DFT results

## Rh2CoAl3 (P4/mmm)
DFT (PBEsol) results
density of states within about 0.2 eV of the Fermi level: 0.300 states/eV per atom
spin polarisation near the Fermi level: 15.69 %
shear modulus (Hill average): 115.2 GPa
Young's modulus (Hill average): 291.0 GPa
elastic constant C11: 329.4 GPa
elastic constant C12: 145.3 GPa

## Ti2PtAgAl2 (#187)
SCAN+rVV10 results
density of states within about 0.2 eV of the Fermi level: 0.773 states/eV per atom

## BaSrPt2Ga2 (P-3m1)
DFT-LDA results
remark: doubtful: it relaxed to a cell whose proportions differ from the given one's by over 8%
density of states within about 0.2 eV of the Fermi level: 0.494 states/eV per atom

## NbSnS2Se2 (#187), at 1.5 GPa
rVV10 results
density of states within about 0.2 eV of the Fermi level: 0.611 states/eV per atom

## MnS2 (#166), +3.6% biaxial strain in the (0001) plane
optB88-vdW results
density of states within about 0.2 eV of the Fermi level: 0.243 states/eV per atom
mean Fermi velocity: 1.754 10⁵ m/s
spin polarisation near the Fermi level: -62.66 %
largest spin moment on one atom: 2.967 μB
measured: unstrained MnS2 (Pa-3): ordered moment 5 μB (for Mn, 4.2 K)

## Ca2Rh3 (#71)
HSE06 hybrid DFT results
density of states within about 0.2 eV of the Fermi level: 0.378 states/eV per atom
spin polarisation near the Fermi level: -12.37 %
largest spin moment on one atom: 0.612 μB

## Rb2RuClBr5 (#107), on the lattice of Cs2RuClBr5
DFT (PBEsol) results
density of states within about 0.2 eV of the Fermi level: 0.671 states/eV per atom
spin polarisation near the Fermi level: -99.92 %
largest spin moment on one atom: 1.309 μB

## V2MoIr (#123)
MS-B86bl results
density of states within about 0.2 eV of the Fermi level: 1.054 states/eV per atom
mean Fermi velocity: 3.163 10⁵ m/s